Be2CdZn2S5 (space group #160) (+3% biaxial strain in (11-20), no Poisson relaxation) was studied in r2SCAN+D4, where its energy relative to the unstrained cell equals 19.14 meV/atom and its mean in-plane stress, positive in tension equals 5.218 GPa. Within PBEsol, KLiO (space group #129) is found to have a long-wavelength refractive index (mean over directions) of 1.794 and a birefringence (extraordinary less ordinary index) of 0.019.